Calculated properties

## InGaZnO4 in the amorphous phase, O atom (bonded to 2 In and 1 Ga; 3.93 Å from the defect) at interstitial H (charge -1; as H on metal; nearest metals Zn at 1.6 Å, Zn at 1.7 Å, In at 3.2 Å, In at 3.2 Å and Ga at 3.3 Å)
r2SCAN results
remark: not checked against measurements; a learned potential made the glass; usually not the lowest form at this charge; without the cell's charged background, about 0.2 eV higher per unit of positive charge; with the core hole its sign may differ
initial-state contribution to the O 1s binding energy shift from the average over O atoms in the defect-free film: -0.41 eV
initial-state contribution to the O 1s binding energy shift, referenced to the same atom with no defect present: -0.09 eV